{"compound": "elementary step CCHCHCHCHC* + O* → CCHCHCCHC* + OH* on Rh(111)", "method": "rev-vdW-DF2", "remark": "this method missed its lab check", "activation energy relative to the separately adsorbed reactants [eV]": 1.36}
{"compound": "the reaction CH3C(CH2)CHC(CH2)CH2* + O* → CH3C(CH)CHC(CH2)CH2* + OH* on Ru(10-15)", "method": "optB88-vdW//rev-vdW-DF2", "remark": "the same calculation in rev-vdW-DF2 missed its lab check", "activation energy relative to the separately adsorbed reactants [eV]": 2.17}
{"compound": "step N2H4* + F* → NH2NH* + HF* on Mo(110) with a preadsorbed F coverage of 10.7 nm⁻²", "system": "1.12 nm² of surface per periodic cell", "method": "optB88-vdW//rev-vdW-DF2", "remark": "the same calculation in rev-vdW-DF2 missed its lab check on clean surfaces' barriers; the layer rearranges into a higher form than its reference, and a lower one may exist; the layer has a lower arrangement that the search missed", "activation energy relative to the separately adsorbed reactants [eV]": 1.33}
{"compound": "the reaction C6H6* + O* → cyclo[CCHCHCHCHCH]* + OH* on Ir(111)", "method": "optB88-vdW//rev-vdW-DF2", "remark": "the same calculation in rev-vdW-DF2 missed its lab check", "activation energy relative to the separately adsorbed reactants [eV]": 1.89}